Compound & Space group & Functional & Volume [Å³/atom] \\
\hline
potassium bismuth plutonium oxide (K$_3$BiPu$_2$O$_9$) & #8 & r²SCAN & 16 \\